DFT results

| compound | symmetry | theory | result |
|---|---|---|---|
| tetragonal OsB (osmium monoboride) | I41md, no. 109 | DFT-r2SCAN | density 16.10 g/cm³; energy above competing phases 84 meV/atom; cohesive energy 7.33 eV/atom; states at Fermi level 0.51 per eV per atom |
| hexagonal Ti8Si | P6/mmm, no. 191 | DFT-r2SCAN | density 4.68 g/cm³; energy above competing phases 95 meV/atom; cohesive energy 4.83 eV/atom; states at Fermi level 0.55 per eV per atom |
| cubic Fe3Ge | Pm-3m, no. 221 | DFT-PBEsol | density 8.67 g/cm³; energy above competing phases 29 meV/atom; states at Fermi level 0.70 per eV per atom |
| Mn2NbSb | I4/mmm | DFT-r2SCAN | density 7.83 g/cm³; energy above competing phases 163 meV/atom; cohesive energy 3.91 eV/atom; states at Fermi level 0.51 per eV per atom |
| hexagonal NiMnS2 | P-6m2, no. 187 | r²SCAN+rVV10 | density 4.85 g/cm³; energy above competing phases 2 meV/atom; cohesive energy 4.43 eV/atom |
| double perovskite NiMnSc2O6 | - | r²SCAN+U | density 5.05 g/cm³; energy above competing phases 22 meV/atom |
| orthorhombic Y9C | C2221, no. 20 | DFT-r2SCAN | density 4.39 g/cm³; energy above competing phases 26 meV/atom; cohesive energy 4.57 eV/atom; states at Fermi level 0.54 per eV per atom |
| cubic TiCo2Zn | Fm-3m, no. 225 | DFT-r2SCAN | density 7.85 g/cm³; cohesive energy 4.17 eV/atom; states at Fermi level 0.454 per eV per atom |